PBEsol on r²SCAN geometries gives a single interstitial Sb atom in a-Ta$_{39}$Al$_{14}$N$_{47}$ (initially placed in the largest voids and relaxed, averaged over sites) (remark: the same calculation in r2SCAN missed its lab check; a learned potential made the glass; other atoms move most in some hops; single hops understate the barrier to diffusion) a lowest single-hop migration barrier of 2.23 eV and a dissolution energy at the saddle point of the lowest-barrier hop, relative to bulk Sb of 4.41 eV. r²SCAN predicts that a single interstitial Li atom in a-NbN (initially placed in the largest voids and relaxed, averaged over sites) (remark: this method missed its lab check; a learned potential made the glass; some hops don't start from their lowest state; single hops understate the barrier to diffusion) has a lowest single-hop migration barrier of 1.39 eV and a dissolution energy at the saddle point of the lowest-barrier hop, relative to bulk Li of 0.69 eV. PBEsol on r²SCAN geometries predicts that an extra Na atom in amorphous Ru50Zr50 (relaxed from the largest voids, mean over sites) (remark: the same calculation in r2SCAN missed its lab check; a learned potential made the glass; single hops understate the barrier to diffusion) has a lowest single-hop migration barrier of 1.46 eV. RPBE on r²SCAN geometries predicts that a single interstitial Au atom in a-WSi$_2$ (initially placed in the largest voids and relaxed, averaged over sites) (remark: the same calculation in r2SCAN missed its lab check; a learned potential made the glass; other atoms move most in some hops; single hops understate the barrier to diffusion) has a lowest single-hop migration barrier of 1.12 eV and a dissolution energy at the saddle point of the lowest-barrier hop, relative to bulk Au of 1.59 eV. r²SCAN predicts that an extra Si atom in amorphous W64B20N16 (relaxed from the largest voids, mean over sites) (remark: this method missed its lab check; a learned potential made the glass; a lower path may be missing; single hops understate the barrier to diffusion) has a lowest single-hop migration barrier of 1.69 eV and a dissolution energy at the saddle point of the lowest-barrier hop, relative to bulk Si of 1.72 eV. PBEsol on r²SCAN geometries predicts that a single interstitial Pt atom in a-Hf$_{41}$Si$_{11}$N$_{48}$ (initially placed in the largest voids and relaxed, averaged over sites) (remark: the same calculation in r2SCAN missed its lab check; a learned potential made the glass; single hops understate the barrier to diffusion) has a lowest single-hop migration barrier of 1.41 eV and a dissolution energy at the saddle point of the lowest-barrier hop, relative to bulk Pt of 0.51 eV. RPBE on r²SCAN geometries gives an extra P atom in amorphous Ta50Si20N30 (relaxed from the largest voids, mean over sites) (remark: the same calculation in r2SCAN missed its lab check; a learned potential made the glass; the glass settled further at some sites; single hops understate the barrier to diffusion) a lowest single-hop migration barrier of 1.22 eV and a dissolution energy at the saddle point of the lowest-barrier hop, relative to bulk P of 1.31 eV. RPBE on r²SCAN geometries predicts that a single interstitial Ag atom in a-W$_{39}$Si$_{23}$N$_{38}$ (initially placed in the largest voids and relaxed, averaged over sites) (remark: the same calculation in r2SCAN missed its lab check; a learned potential made the glass; some hops end in hardly any well; single hops understate the barrier to diffusion) has a lowest single-hop migration barrier of 1.81 eV. r²SCAN gives a single interstitial Pt atom in a-Ta$_{40}$W$_{35}$Si$_{25}$ (initially placed in the largest voids and relaxed, averaged over sites) (remark: this method missed its lab check; a learned potential made the glass; the glass settled further at some sites; single hops understate the barrier to diffusion) a lowest single-hop migration barrier of 1.38 eV and a dissolution energy at the saddle point of the lowest-barrier hop, relative to bulk Pt of 1.00 eV. RPBE on r²SCAN geometries gives a single interstitial Si atom in a-Mo$_2$C (initially placed in the largest voids and relaxed, averaged over sites) (remark: the same calculation in r2SCAN missed its lab check; a learned potential made the glass; other atoms move most in some hops; some hops don't start from their lowest state; single hops understate the barrier to diffusion) a lowest single-hop migration barrier of 1.05 eV and a dissolution energy at the saddle point of the lowest-barrier hop, relative to bulk Si of 1.53 eV. PBEsol on r²SCAN geometries predicts that an extra Pd atom in amorphous NbN (relaxed from the largest voids, mean over sites) (remark: the same calculation in r2SCAN missed its lab check; a learned potential made the glass; the glass settled further at some sites; single hops understate the barrier to diffusion) has a lowest single-hop migration barrier of 2.33 eV and a dissolution energy at the saddle point of the lowest-barrier hop, relative to bulk Pd of 2.68 eV. r²SCAN gives a single interstitial Sn atom in a-ZrB$_2$ (initially placed in the largest voids and relaxed, averaged over sites) (remark: this method missed its lab check; a learned potential made the glass; other atoms move most in some hops; single hops understate the barrier to diffusion) a lowest single-hop migration barrier of 3.24 eV and a dissolution energy at the saddle point of the lowest-barrier hop, relative to bulk Sn of 5.17 eV. PBEsol on r²SCAN geometries gives a single interstitial Li atom in a-TiSi (initially placed in the largest voids and relaxed, averaged over sites) (remark: the same calculation in r2SCAN missed its lab check; a learned potential made the glass; single hops understate the barrier to diffusion) a lowest single-hop migration barrier of 1.21 eV and a dissolution energy at the saddle point of the lowest-barrier hop, relative to bulk Li of 1.72 eV.